| Compound | Space group | Case | Theory | Remark | Result |
|---|---|---|---|---|---|
| SiO2(101) (α-cristobalite, single SiOH: 4.9 nm⁻²) | - | Zr atom (in C6H18N3Zr; bonded to 3 N, and to 2 O of the surface) of the adsorbed product of the step O-Zr(NEtMe)3* + NH3 → O-Zr(NH2)(NEtMe)2* + HNEtMe (earlier: Zr(NEtMe)4 binds at O-H and loses NEtMe as HNEtMe), surface coverage 0.61 nm⁻² | r2SCAN on r2SCAN+rVV10 geometries | the product may have lower forms | Bader charge of Zr (ground state) 2.46 e; Bader charge of Zr (with the core hole, counting its charge) 2.41 e; adsorbate's gain of Bader electrons with the core hole (which overstates the charge transfer) 0.22 |
| RuTi | Pm-3m, #221 | substitutional Zr impurity at the Ru site | r²SCAN | - | Bader charge of Zr 0.56 e; magnetic moment of Zr 0.54 μB; relaxation volume 8.3 Å³; shortest Zr-Ti distance 2.72 Å; shortest Zr-Ru distance 3.10 Å |
| platinum dialuminide (PtAl2) | Fm-3m, #225 | vacancy-mediated migration of Zr, substitutional on the Al site, paired with V_Al | r²SCAN | - | Bader charge of Zr (in the lowest state) 1.74 e; magnetic moment of Zr (in the lowest state) 0 μB; relaxation volume (in the lowest state) 3.5 Å³; shortest Zr-Pt distance (in the lowest state) 2.61 Å; shortest Zr-Al distance (in the lowest state) 3.05 Å |
| zircon-type ZrSiO4 | - | zirconium–oxygen divacancy (V_Zr–V_O), q = 0 | r²SCAN | - | Bader charge of Zr (one atom 3.6 Å from the defect's centre) 2.74 e; Bader charge of Zr (one atom 3.7 Å from the defect's centre) 2.73 e; Bader charge of O (one atom 5.2 Å from the defect's centre) -1.62 e |
| bare, unpassivated (-111) surface of the monoclinic polymorph of ZrO2 | - | surface Zr atom (bonded to 6 O, and to N of the adsorbate; 0.8 Å below the adsorbate-free surface's top heavy atom) beside reacted Ta(NtBu)(NEt2)3 (split into C12H29N3Ta (on O and Zr) and C4H10N (on Zr)), surface coverage 0.56 nm⁻² | r2SCAN on r2SCAN+rVV10 geometries | other products may be lower | Bader charge of Zr (ground state) 2.63 e; Bader charge of Zr (with the core hole, counting its charge) 2.63 e |
| HfO2 (amorphous, 6.7 surface OH per nm²) | - | Zr atom (in Cl3Zr; bonded to 3 Cl, and to 2 O of the surface) of the adsorbed product of the step O-H* + ZrCl4 → O-ZrCl3* + HCl, surface coverage 0.84 nm⁻² | r2SCAN on r2SCAN+rVV10 geometries | one small patch, and a learned potential made the glass; the product may have lower forms | Bader charge of Zr (ground state) 2.46 e; Bader charge of Zr (with the core hole, counting its charge) 2.46 e; adsorbate's gain of Bader electrons with the core hole (which overstates the charge transfer) 0.44 |
| bixbyite indium sesquioxide | - | Zr–Al complex (Zr_In–Al_In), charge +1, on the In site with 6 O at 2.18 Å and the In site with 6 O at 2.13 to 2.23 Å, atom: Zr with 6 O at 2.07 to 2.21 Å, part of the defect | r²SCAN | - | Bader charge of Zr (ground state) 2.64 e |
| fluorinated wurtzite ZnO(10-10), with 11.9 F per nm² | - | Zr atom (in Cl3Zr; bonded to 3 Cl, and to 2 F and O of the surface) of reacted ZrCl4 (split into Cl3F2Zr (with F2 from the slab, on O and Zn) and Cl (on Zn)), coverage 0.75 per nm² | r2SCAN on r2SCAN+rVV10 geometries | the surface is metastable, as it has a lower form; other products may be lower | Bader charge of Zr (ground state) 2.59 e |